Simulation summary

Q: What does DFT (r2SCAN) give for monoclinic V2FePt2 (space group C2/m, monoclinic)?
A: The closest V–Pt contact distance is 2.63 Å and the closest V–Fe contact distance is 2.66 Å.

Q: What does DFT (r2SCAN) give for orthorhombic BaPt2Zn5 (space group Immm, orthorhombic)?
A: The closest Pt–Zn contact distance is 2.43 Å and the closest Ba–Zn contact distance is 3.51 Å.

Q: What does DFT (r2SCAN) give for cubic PdCuZnAl (space group F-43m, cubic)?
A: The closest Cu–Zn contact distance is 2.59 Å, the closest Pd–Al contact distance is 2.59 Å and the closest Pd–Zn contact distance is 2.59 Å.

Q: What does DFT (r2SCAN) give for trigonal CsAgGeF6 (space group P312, trigonal)?
A: The closest Ge–F contact distance is 1.81 Å, the closest Ag–F contact distance is 2.45 Å and the closest Cs–F contact distance is 3.00 Å.